compound & case & method & remark & result \\
\hline
reaction Mo((CH3)3CN)* → Mo* + (CH3)3CN* on Mo(110) precovered with 10.7 O per nm² & cell cross-section 1.12 nm^2 & RPBE//rev-vdW-DF2 & the layer has a lower arrangement that the search missed; the layer rearranges into a higher form than its reference, and a lower one may exist; no saddle, and the path may rise further & energy of the proposed path's top above the separately adsorbed products 1.03 eV \\
Si2H6(ads) → SiH3SiH2(ads) + H(ads) on C54 TiSi2(111) (Si termination, N(CH3)2 precoverage 3.7 nm⁻²) & cell cross-section 1.36 nm^2 & optB88-vdW//rev-vdW-DF2 & the same calculation in rev-vdW-DF2 missed its lab check on clean surfaces' barriers; the layer rearranges into a higher form than its reference, and a lower one may exist; the barrier may be far too high, as the top wasn't joined to the reactant; no saddle, as the path falls straight to the products & energy of the proposed path's top above the separately adsorbed products 1.31 eV; energy of the proposed path's top relative to the gas-phase reactant 0.64 eV \\
bond scission O3(a) → O2(a) + O(a) on Ru(0001) with an ethylbenzene adlayer of 1.3 molecules/nm² & 1.59 nm² cell, PhEt: ethylbenzene & optB88-vdW//rev-vdW-DF2 & the same calculation in rev-vdW-DF2 missed its lab check on clean surfaces' barriers; an adsorbed state may be short-lived; no saddle, as the path falls straight to the products; a reactant or product has no intact minimum & energy of the proposed path's top above the separately adsorbed products 3.14 eV \\
the reaction CuCl* → Cu* + Cl* on Al-terminated θ-CuAl2(001) precovered with 4.1 CH3 per nm² & 1.46 nm² cell & optB88-vdW//rev-vdW-DF2 & the same calculation in rev-vdW-DF2 missed its lab check on clean surfaces' barriers; the surface itself rearranges; an adsorbed atom has sunk below the surface; no saddle, as the path falls straight to the products; the top lies below the separated reactants or products & energy of the proposed path's top above the separately adsorbed products 0.57 eV \\
the reaction AlH(CH3)2F* → Al(CH3)2F* + H* on Al-terminated RuAl(100) precovered with 13.0 F per nm² & 1.07 nm² cell & RPBE//rev-vdW-DF2 & the layer rearranges into a higher form than its reference, and a lower one may exist; an adsorbed state may be short-lived; the surface itself rearranges; no saddle, and the path may rise further; the top lies below the separated reactants or products & energy of the proposed path's top above the separately adsorbed products -0.35 eV \\
the reaction Co(CH2CHCH2)* → Co* + CH2CHCH2* on Co/Si-terminated CoSi(100) precovered with 8.5 SiCl per nm² & 1.17 nm² cell & r2SCAN+rVV10//rev-vdW-DF2 & the same calculation in rev-vdW-DF2 missed its lab check on clean surfaces' barriers; the layer rearranges into a higher form than its reference, and a lower one may exist; the energy of spin polarization is rev-vdW-DF2's; the program warned about an electronic state; an adsorbed state may be short-lived; the search may have missed a lower arrangement of the layer; a lower path may have been missed; no saddle, and the path may rise further; the slab's lower magnetic state isn't used & energy of the proposed path's top above the separately adsorbed products 0.66 eV \\
the reaction H2* → 2 H* on Ir(111) precovered with 6.8 I per nm² & 1.03 nm² cell & optB88-vdW//rev-vdW-DF2 & the same calculation in rev-vdW-DF2 missed its lab check on clean surfaces' barriers; getting through the layer probably has a higher barrier; no saddle was found on the path & energy of the proposed path's top above the separately adsorbed products 0.16 eV; energy of the proposed path's top relative to the gas-phase reactant 0.24 eV \\
the reaction SiH4* → SiH3* + H* on Rh(111) precovered with 4.0 Cl per nm² & 1.01 nm² cell & RPBE//rev-vdW-DF2 & an adsorbed state may be short-lived; no saddle was found on the path; further bonds break past the saddle & energy of the proposed path's top above the separately adsorbed products 1.53 eV \\